Computed values

optB88-vdW gives ordered TiTaS$_{0.5}$Se$_{3.5}$ [P3m1] a near-Fermi-level density of states (DOS, window half-width ≈ 0.4 eV) of 0.439 states/eV per atom.
HSE06 predicts that CO$_{2}$ [Fm$\bar{3}$m] (6 GPa) has a near-Fermi-level density of states (DOS, window half-width ≈ 0.4 eV) of 0.405 states/eV per atom.
MS-PBEl gives C10H6F2AuI4N2 [P-1] (remark: doubtful: the average over energy may be far from the value at the Fermi level itself, and can even change the other way) a near-Fermi-level density of states (DOS, window half-width ≈ 0.4 eV) of 0.109 states/eV per atom.
LDA gives ordered CdSn$_{0.5}$Ge$_{0.5}$As$_{2}$ [Fmm2] a near-Fermi-level density of states (DOS, window half-width ≈ 0.4 eV) of 0.194 states/eV per atom.
LDA gives In$_{3}$Rh [P4$_{2}$/mnm] (8 GPa) a near-Fermi-level density of states (DOS, window half-width ≈ 0.4 eV) of 0.275 states/eV per atom.
r²SCAN gives GaCoRuTa [F$\bar{4}$3m] a near-Fermi-level density of states (DOS, window half-width ≈ 0.4 eV) of 0.359 states/eV per atom, a near-E$_{F}$ spin polarization of 93.36 % and a largest on-site spin moment of 1.106 μ_B.
r2SCAN+rVV10 gives HfZrTiVS8 [P2/m] a near-Fermi-level density of states (DOS, window half-width ≈ 0.4 eV) of 0.241 states/eV per atom, a near-E$_{F}$ spin polarization of 71.39 % and a largest on-site spin moment of 1.261 μ_B.
r²SCAN predicts that Ir$_{3}$Ru$_{2}$NiBa$_{3}$As$_{6}$ [F222] ((100) plane strained biaxially by +2.4%, remaining dimensions unchanged) has a near-Fermi-level density of states (DOS, window half-width ≈ 0.4 eV) of 0.572 states/eV per atom, an E(ε) − E(0) of 13.90 meV per atom and an avg. in-plane stress (+ = tension) of 4.031 GPa.